Crystal & Symmetry & System & Method & ΔE$_{sub}$ [eV] \\
\hline
Cd5ZnSeTe5 & Cm & Sb substituting for Te (site 1 of 5), 1 in 15 & PBEsol & 1.50 \\